LaInO3 [P63cm] (at 300 K) was studied in r2SCAN, where its phonon frequency at which cumulative κ_lat reaches 50% of the total equals 46 cm⁻¹ and its phonon frequency at which cumulative κ_lat reaches 90% of the total equals 111 cm⁻¹.

Within r²SCAN+U, Mg3NiO4 [Pm-3m] (600 K) is found to have a phonon frequency at which cumulative κ_lat reaches 50% of the total of 89 cm⁻¹ and a phonon frequency at which cumulative κ_lat reaches 90% of the total of 346 cm⁻¹.

Within r²SCAN+rVV10, ordered ZnTe0.8Se0.2 [P3m1] (300 K) is found to have a phonon frequency at which cumulative κ_lat reaches 50% of the total of 37 cm⁻¹ and a phonon frequency at which cumulative κ_lat reaches 90% of the total of 73 cm⁻¹.

Within r2SCAN, ordered In0.125Al0.875N [Cm] (300 K) is found to have a phonon frequency at which cumulative κ_lat reaches 50% of the total of 92 cm⁻¹ and a phonon frequency at which cumulative κ_lat reaches 90% of the total of 321 cm⁻¹.

Sn2TeAt2 [R-3m] (300 K) was studied in r²SCAN+rVV10, where its phonon frequency at which cumulative κ_lat reaches 50% of the total equals 25 cm⁻¹ and its phonon frequency at which cumulative κ_lat reaches 90% of the total equals 74 cm⁻¹.

TlScSe2 [R-3m] (300 K) was studied in r²SCAN+rVV10, where its phonon frequency at which cumulative κ_lat reaches 50% of the total equals 51 cm⁻¹ and its phonon frequency at which cumulative κ_lat reaches 90% of the total equals 222 cm⁻¹.

CuGeO3 [C2/m] (at 300 K) was studied in r²SCAN+rVV10, where its phonon frequency at which cumulative κ_lat reaches 50% of the total equals 75 cm⁻¹ and its phonon frequency at which cumulative κ_lat reaches 90% of the total equals 217 cm⁻¹.

half-Heusler ScNiSb [F-43m] (300 K) was studied in r2SCAN, where its phonon frequency at which cumulative κ_lat reaches 50% of the total equals 91 cm⁻¹ and its phonon frequency at which cumulative κ_lat reaches 90% of the total equals 136 cm⁻¹.

NaNbO3 (sodium niobate) [Pna21] (300 K) was studied in r2SCAN, where its phonon frequency at which cumulative κ_lat reaches 50% of the total equals 91 cm⁻¹ and its phonon frequency at which cumulative κ_lat reaches 90% of the total equals 340 cm⁻¹.

Na3Co2SbO6 [C2/m] (at 300 K) was studied in r²SCAN+U, where its phonon frequency at which cumulative κ_lat reaches 50% of the total equals 84 cm⁻¹ and its phonon frequency at which cumulative κ_lat reaches 90% of the total equals 207 cm⁻¹.

Within r²SCAN+rVV10, Cs2AgVS4 [Fddd] (300 K) is found to have a phonon frequency at which cumulative κ_lat reaches 50% of the total of 27 cm⁻¹ and a phonon frequency at which cumulative κ_lat reaches 90% of the total of 98 cm⁻¹.

Within r2SCAN, L11 PtCu (600 K) is found to have a phonon frequency at which cumulative κ_lat reaches 50% of the total of 72 cm⁻¹ and a phonon frequency at which cumulative κ_lat reaches 90% of the total of 140 cm⁻¹.

Sc2(SeO3)(SeO4)(TeO3) [P21/c] (at 300 K) was studied in r2SCAN, where its phonon frequency at which cumulative κ_lat reaches 50% of the total equals 41 cm⁻¹ and its phonon frequency at which cumulative κ_lat reaches 90% of the total equals 263 cm⁻¹.

CsCu3S2 [P-3m1] (300 K) was studied in r²SCAN+rVV10, where its phonon frequency at which cumulative κ_lat reaches 50% of the total equals 38 cm⁻¹ and its phonon frequency at which cumulative κ_lat reaches 90% of the total equals 77 cm⁻¹.

Within r2SCAN, Ga2SiS [I-42d] (600 K) is found to have a phonon frequency at which cumulative κ_lat reaches 50% of the total of 46 cm⁻¹ and a phonon frequency at which cumulative κ_lat reaches 90% of the total of 111 cm⁻¹.

Within r2SCAN, Ca3CuRhO6 [C2/c] (300 K) is found to have a phonon frequency at which cumulative κ_lat reaches 50% of the total of 70 cm⁻¹ and a phonon frequency at which cumulative κ_lat reaches 90% of the total of 211 cm⁻¹.

Within r²SCAN+rVV10, Ba2TeS [P63/mmc] (at 600 K) is found to have a phonon frequency at which cumulative κ_lat reaches 50% of the total of 43 cm⁻¹ and a phonon frequency at which cumulative κ_lat reaches 90% of the total of 85 cm⁻¹.

Within r2SCAN, CsUO3F [P21/m] (300 K) is found to have a phonon frequency at which cumulative κ_lat reaches 50% of the total of 44 cm⁻¹ and a phonon frequency at which cumulative κ_lat reaches 90% of the total of 478 cm⁻¹.

CuNiO2 [C2/m] (at 600 K) was studied in r²SCAN+U, where its phonon frequency at which cumulative κ_lat reaches 50% of the total equals 88 cm⁻¹ and its phonon frequency at which cumulative κ_lat reaches 90% of the total equals 226 cm⁻¹.

murdochite-type Ni6MnO8 (600 K) was studied in r²SCAN+U, where its phonon frequency at which cumulative κ_lat reaches 50% of the total equals 65 cm⁻¹ and its phonon frequency at which cumulative κ_lat reaches 90% of the total equals 196 cm⁻¹.

tetragonal lanthanum oxychloride (600 K) was studied in r2SCAN, where its phonon frequency at which cumulative κ_lat reaches 50% of the total equals 79 cm⁻¹ and its phonon frequency at which cumulative κ_lat reaches 90% of the total equals 354 cm⁻¹.

Sr2InRuO6 [P21/c] (600 K) was studied in r2SCAN, where its phonon frequency at which cumulative κ_lat reaches 50% of the total equals 62 cm⁻¹ and its phonon frequency at which cumulative κ_lat reaches 90% of the total equals 259 cm⁻¹.

YBiO3 [C2/c] (600 K) was studied in r2SCAN, where its phonon frequency at which cumulative κ_lat reaches 50% of the total equals 47 cm⁻¹ and its phonon frequency at which cumulative κ_lat reaches 90% of the total equals 229 cm⁻¹.

AuAl5S8 [F-43m] (600 K) was studied in r2SCAN, where its phonon frequency at which cumulative κ_lat reaches 50% of the total equals 129 cm⁻¹ and its phonon frequency at which cumulative κ_lat reaches 90% of the total equals 241 cm⁻¹.

NiGeF6 [P-31c] (300 K) was studied in r²SCAN+U, where its phonon frequency at which cumulative κ_lat reaches 50% of the total equals 64 cm⁻¹ and its phonon frequency at which cumulative κ_lat reaches 90% of the total equals 158 cm⁻¹.

SrNbO3 [Pnma] (600 K) was studied in r2SCAN, where its phonon frequency at which cumulative κ_lat reaches 50% of the total equals 157 cm⁻¹ and its phonon frequency at which cumulative κ_lat reaches 90% of the total equals 429 cm⁻¹.

Within r2SCAN, IrSi3As2 [P1] (300 K) is found to have a phonon frequency at which cumulative κ_lat reaches 50% of the total of 63 cm⁻¹ and a phonon frequency at which cumulative κ_lat reaches 90% of the total of 108 cm⁻¹.

ordered W0.75Mo0.25S2 [P-6m2] (600 K) was studied in r²SCAN+rVV10, where its phonon frequency at which cumulative κ_lat reaches 50% of the total equals 112 cm⁻¹ and its phonon frequency at which cumulative κ_lat reaches 90% of the total equals 150 cm⁻¹.

La2ScTaO7 [Imma] (300 K) was studied in r2SCAN, where its phonon frequency at which cumulative κ_lat reaches 50% of the total equals 71 cm⁻¹ and its phonon frequency at which cumulative κ_lat reaches 90% of the total equals 320 cm⁻¹.

SrCu3Mn4O12 [Im-3] (300 K) was studied in r²SCAN+U, where its phonon frequency at which cumulative κ_lat reaches 50% of the total equals 75 cm⁻¹ and its phonon frequency at which cumulative κ_lat reaches 90% of the total equals 239 cm⁻¹.

Sc3SnS6 [R-3] (600 K) was studied in r2SCAN, where its phonon frequency at which cumulative κ_lat reaches 50% of the total equals 42 cm⁻¹ and its phonon frequency at which cumulative κ_lat reaches 90% of the total equals 139 cm⁻¹.

MgNi4O8 [R-3m] (600 K) was studied in r²SCAN+U, where its phonon frequency at which cumulative κ_lat reaches 50% of the total equals 122 cm⁻¹ and its phonon frequency at which cumulative κ_lat reaches 90% of the total equals 282 cm⁻¹.